crystal	case	method	remark	average bond length for the stretching mode [Å]
α-cristobalite SiO2(101) with a single-silanol density of 4.9 nm⁻²	band of the O-H stretch of hydrogen-bonded OH bonded to Si (the higher in wavenumber of 2 such; one mode per cell) at the reacting site after the step Hf-O-H* + GaMe3 → Hf-O-GaMe2* + CH4 (earlier: HfCl4 binds at O-H and loses Cl as HCl, then H2O replaces the grafted group's Cl with OH, releasing HCl (three times)), lateral cell size 1.6 nm²	rev-vdW-DF2	the product may have lower forms	0.992